Simulation summary

| compound | symmetry | system | theory | remark | result |
|---|---|---|---|---|---|
| tetragonal Hf₄CuZn | P4/mmm | (110) surface, t_film = 8.9 Å | PBEsol | - | E_vac − EF 4.16 eV |
| CoNi4 | R-3m | (10-11) surface, 4.2 Å film | PBEsol | - | E_surf 2.74 J m⁻² |
| orthorhombic LaCuO₃ | Pbcm | (010) surface, t_film = 19.0 Å | SevenNet-0 (machine-learned potential) | - | E_surf 0.82 J m⁻² |
| monoclinic Ga₄TeS₃ | Cm | substitutional phosphorus on the sulfur site (site 1 of 3), 1 in every 12 substituted | PBEsol+D3(BJ) | - | theoretical maximum bandgap in the neighbourhood of the Fermi energy 0.748 eV; theoretical energy gap between occupied and unoccupied states 0.000 eV |
| orthorhombic Ag₂In | Cmcm | - | r2SCAN | - | electronic DOS in a window of about ±0.2 eV centered on the Fermi energy 0.261 states/eV per atom |
| orthorhombic Sr₂Zn₃O₅ | Immm | neutral missing zinc atom (4-fold site), supercell size: 50 atoms | r2SCAN+D3(BJ)-ATM | - | theoretical maximum bandgap in the neighbourhood of the Fermi energy 1.446 eV; theoretical energy gap between occupied and unoccupied states 0.000 eV |
| WSi4C5 | R3m | neutral O interstitial, 40-atom cell | PBEsol | - | electronic DOS in a window of about ±0.4 eV centered on the Fermi energy 0.158 states/eV per atom |
| Mn2GeBr6 | C2/m | Fe substituting for Mn, 1 in 8 | MACE-MPA-0 (machine-learned potential) | doubtful: it includes the strain energy of another functional's geometry | energy of substitution 1.24 eV |
| MgTi2C | R3m | P substituting for C, 1 in 7 | AM05 | doubtful: it includes the strain energy of another functional's geometry | energy of substitution 0.32 eV |
| monoclinic Y₆SbTe₃S₂ | C2/m | - | r2SCAN+rVV10 | - | electronic DOS in a window of about ±0.4 eV centered on the Fermi energy 0.399 states/eV per atom |
| orthorhombic AlGaBi₂O₈ | Immm | - | PBEsol | - | compression modulus 175 GPa |
| cubic SnPtGe | F-43m | - | HSE06 | - | theoretical VBM–CBM gap 0.00 eV |